Ag [Fm-3m], free-standing 0.44 nm thick (110) film, 3 atomic layers / r2SCAN meta-GGA / density of states at the Fermi level: 0.292 states/(eV atom)
monoclinic hafnia [No. 14], Mo<sub>Hf</sub> center, ground-state configuration in each charge state / r2SCAN meta-GGA (remark: the supercell may bias an open shell's anisotropy; not checked against measurements) / minimum eigenvalue of the elastic dipole tensor P(q = +1), electron chemical potential at the VBM (positive for a defect that expands the host): -9.5 eV / intermediate principal value of the force dipole tensor (elastic dipole, positive for dilation of the crystal) in the +1 charge state, E<sub>F</sub> at the valence band top: -4.8 eV / highest elastic dipole principal value for the defect with charge +1, Fermi level at the top of the valence band (expansion positive): -3.0 eV
Ru (0001), bare, reaction HfCpCl3 → Hf(C5H5)Cl2* + Cl* (HfCpCl3 = trichloro(cyclopentadienyl)hafnium) at a full inhibitor layer of acetic acid (bound by AcOH → C2H3O2* + ½ H2; 7.6 per nm²), A = 1.57 nm², P = 10 Pa / transition-state theory on r²SCAN+rVV10 (remark: not checked against measurements; from a constrained structure, not a true saddle; the final products' energy is unknown; the inhibitors move aside, over an unknown barrier; with estimated vibrations) / base-10 logarithm of the per-site net rate in s⁻¹ at 150 °C, assuming no competing reactions: -62.2 / base-10 logarithm of the per-site net rate in s⁻¹ at 250 °C, assuming no competing reactions: -50.7 / base-10 logarithm of the per-site net rate in s⁻¹ at 350 °C, assuming no competing reactions: -42.9
amorphous Si<sub>3</sub>N<sub>4</sub> surface with 4.3 NH<sub>2</sub> and 4.3 NH groups per nm², Si atom (bonded to 4 Cl, and to N of the surface) of intact adsorbed SiCl4, adsorbed at a surface density of 0.86 × 10¹⁴ per cm² / HSE06 ΔSCF on r²SCAN+rVV10 geometries (remark: not checked against measurements; one small patch, and a learned potential made the glass; the surface is metastable, as it has a lower form; a bond of the surface opens) / Si 2p3/2 XPS peak shift in binding energy, referenced to Si with 4 bonded Cl neighbours in SiCl<sub>4</sub> vapour: -3.41 eV
amorphous HfO2 on monolayer MoS2, Hf atom (bonded to 6 O at 2.05 to 2.23 Å; 2.4 Å from the defect's centre; 5.5 Å into the amorphous HfO2 from the interface) at an O vacancy (charge +2; 6.1 Å into the amorphous HfO2 from the interface) in a stack / PBEsol ΔSCF on HSE06+D3(BJ) geometries (remark: atoms' shifts narrowly missed their lab check; one small model of the interface; includes a wider rearrangement of the stack; the frozen core made Hf's shifts 21% too large in test molecules) / Hf 4f core-level shift with respect to the mean binding energy in the interior of a-HfO<sub>2</sub> without the defect: 0.85 eV / Hf 4f core-level shift in the initial-state approximation, relative to the average for atoms inside the amorphous HfO<sub>2</sub> in the absence of the defect: 0.91 eV / Hf 4f binding energy shift arising from final-state effects, relative to the average line inside the amorphous HfO<sub>2</sub> in the absence of the defect: -0.06 eV
(001) face of silicon (2×1 structure, rest of the surface covered with H), gain peak (mostly the symmetric C-H stretch of CH3 bonded to Ge) in the infrared difference spectrum (after less before, reacting groups only, field normal to the surface, 20 cm-1 line width) of the step SiH3CH3(g) → SiH3* + CH3* (at neighbouring atoms of two dimers in one row (bare Ge and bare Ge)), A<sub>cell</sub> = 2.4 nm² / r²SCAN+rVV10 (remark: not checked against measurements; this method's intensities are noisy on Si and Ge, and weak ones by twofold or more; the product may have lower forms) / increase in I<sub>IR</sub> per cell, reported as one line of the same peak amplitude: 2.1 km/mol
aqueous-phase scission of the germanium–silicon bond in GeH<sub>2</sub>(SiH<sub>3</sub>)-SiH<sub>3</sub> (a molecular model for SiGe) by HCl, with 3 extra waters treated explicitly, 1 mol L⁻¹ preassembled etchant, direct pathway involving no adduct / ωB97M-V/SMD//B3LYP-D4 (remark: this method missed its lab check; ωB97M-V's barriers for Ge and SiGe are far above those from measured etch rates) / largest free energy barrier at 25 °C measured from the reactants or any preceding minimum: 152.5 kJ mol⁻¹ / base-10 logarithm of the per-bond Eyring rate in s⁻¹ at 25 °C and a pre-associated etchant concentration of 1 mol L⁻¹: -13.9
gas-phase reaction V(NHtBu)4 → V(NH2)(NHtBu)3 + Me2C=CH2 / ωB97M-V//PBE0-D3(BJ) (remark: not checked against measurements) / ΔrH(298 K): 75.1 kJ mol⁻¹ / G(products) − G(reactants) at 298 K and 1 bar: 17 kJ mol⁻¹ / G(products) − G(reactants) at 500 K and 1 bar: -25 kJ mol⁻¹ / G(products) − G(reactants) at 700 K and 1 bar: -68 kJ mol⁻¹